Formula & Case & Functional & Remark & Result \\
\hline
cubic diamond (carbon) & Ge substitutional, using elemental reference phases for the atomic chemical potentials & HSE & not checked against measurements & formation energy with Fermi level in mid gap 6.72 eV; most stable charge with Fermi level in mid gap 0.00 e; formation energy with Fermi level at valence band top (charge 0) 6.72 eV \\
OH-covered monoclinic HfO$_2$(-111) (2.3 terminal OH nm⁻², 2.3 bridging OH nm⁻²) & band of the O-H stretch of OH bonded to Hf (one mode per cell) at the reacting site before the step OH* + aniline → NHPh* + H2O, A$_{cell}$ = 1.3 nm² & rev-vdW-DF2 & - & mean length of the stretching bonds 0.972 Å \\
free pair of neutral phosphorus and chlorine atoms & lowest electronic state found, relative to the separated-atom limit & scalar-relativistic PBE0 & not checked against measurements & interaction energy (1.6 Å apart) -0.218 eV; interaction energy (1.8 Å apart) -2.912 eV \\
(001)-oriented monoclinic ZrO$_2$ after surface hydroxylation (7.5 × 10¹⁴ OH/cm² in bridging sites) & surface Zr atom (bonded to 6 O, and to Cl of the adsorbate; 1.1 Å below the adsorbate-free surface's top heavy atom) beside the adsorbed product of the step O-H* + HfCl4 → O-HfCl3* + HCl, θ = 0.93 nm⁻² & r²SCAN on r²SCAN+rVV10 geometries & the product may have lower forms & Bader charge of Zr (ground state) 2.63 e; Bader charge of Zr (with the core hole, counting its charge) 2.68 e \\